[HSE06] Mg4Ag3Sn (space group R-3m), (11-20) surface, 7.1 Å film: calculated electronic band gap = 0.00 eV
[PBEsol] rock-salt GaTe (space group Fm-3m), Cd substituting for Ga, 1 in 16: DOS within ~0.4 eV of EF = 0.368 states/eV per atom